DFT results

In8Mg4Sr (I4/mmm, #139) | r2SCAN meta-GGA | dNN(Mg–In) 3.02 Å | distance between nearest indium atoms 3.14 Å | dNN(Sr–In) 3.55 Å
Zr3NiPtAuZn3 (P-6) | r2SCAN meta-GGA | dNN(Ni–Zn) 2.57 Å | dNN(Au–Zn) 2.61 Å | dNN(Pt–Zn) 2.66 Å | dNN(Zr–Ni) 2.73 Å
CaB9N (R-3m) | r2SCAN meta-GGA | dNN(B–N) 1.51 Å | distance between nearest boron atoms 1.72 Å | dNN(Ca–N) 2.24 Å
SnGaPt2Ba (P4/nmm, #129) | r2SCAN meta-GGA | dNN(Pt–Ga) 2.59 Å | dNN(Pt–Sn) 2.69 Å | dNN(Ba–Ga) 3.46 Å
CsSrNp2O7 (C2/m) | r²SCAN+U | dNN(Np–O) 1.86 Å | dNN(Sr–O) 2.64 Å | dNN(Cs–O) 3.11 Å
Au2PtNi (P4mm, #99) | r2SCAN meta-GGA | dNN(Ni–Pt) 2.56 Å | dNN(Ni–Au) 2.68 Å | distance between nearest gold atoms 2.82 Å
PuClF2 (Cmcm) | r²SCAN+U | dNN(Pu–F) 2.40 Å | dNN(Pu–Cl) 2.84 Å
CuCsI2Cl6 (P-1, #2) | r²SCAN+rVV10 | dNN(Cu–Cl) 2.18 Å | dNN(I–Cl) 2.43 Å | dNN(Cs–Cl) 3.48 Å
Au4Ba3P2 (C2/m, #12) | r²SCAN+rVV10 | dNN(Au–P) 2.51 Å | dNN(Ba–Au) 3.35 Å | dNN(Ba–P) 3.36 Å
La7S (Cmcm) | r2SCAN meta-GGA | dNN(La–S) 2.96 Å | distance between nearest lanthanum atoms 3.65 Å
CrZr6Sb2 (P-62m, #189) | r2SCAN meta-GGA | dNN(Zr–Cr) 2.68 Å | dNN(Zr–Sb) 3.00 Å
PbInPuBr6 (P-31c) | r²SCAN+rVV10 | dNN(Pu–Br) 2.88 Å | dNN(Pb–Br) 3.02 Å | dNN(In–Br) 3.24 Å
ScYLa2Se6 (P2_1/c, #14) | r²SCAN+rVV10 | dNN(Sc–Se) 2.67 Å | dNN(Y–Se) 2.80 Å | dNN(La–Se) 2.99 Å
In3KO2F6 (P-3m1, #164) | r2SCAN meta-GGA | dNN(In–O) 2.08 Å | dNN(In–F) 2.16 Å | dNN(K–F) 2.65 Å
CoCuKBr5 (C2/c, #15) | r²SCAN+U+rVV10 | dNN(Co–Br) 2.39 Å | dNN(Cu–Br) 2.42 Å | dNN(K–Br) 3.29 Å
K2BeTe2 (Ibam) | r²SCAN+rVV10 | dNN(Be–Te) 2.51 Å | dNN(K–Be) 3.44 Å
GdP7 (P21/c) | r2SCAN meta-GGA | distance between nearest phosphorus atoms 2.16 Å | dNN(Gd–P) 2.97 Å
Ir5CoMo2 (Amm2, #38) | r2SCAN meta-GGA | dNN(Mo–Ir) 2.65 Å | dNN(Co–Ir) 2.67 Å | distance between nearest iridium atoms 2.67 Å
Co6Zr3Si5 (Pmmn, #59) | r2SCAN meta-GGA | dNN(Co–Si) 2.26 Å | dNN(Zr–Co) 2.68 Å | dNN(Zr–Si) 2.73 Å
AuRhCa4 (C2/c, #15) | r2SCAN meta-GGA | dNN(Ca–Rh) 2.88 Å | dNN(Ca–Au) 3.02 Å
Ni15ZrSi4 (P4/mmm, #123) | r2SCAN meta-GGA | dNN(Ni–Si) 2.43 Å | distance between nearest nickel atoms 2.44 Å | dNN(Zr–Ni) 2.50 Å
RhK4O5 (I4, #79) | r2SCAN meta-GGA | dNN(Rh–O) 1.83 Å | dNN(K–O) 2.59 Å
Ni6Ba8N7 (C2/c, #15) | r2SCAN meta-GGA | dNN(Ni–N) 1.73 Å | dNN(Ba–N) 2.68 Å
CsNH2SO3 (P21/c) | r2SCAN meta-GGA | dNN(N–H) 1.02 Å | dNN(S–O) 1.46 Å | dNN(Cs–O) 3.11 Å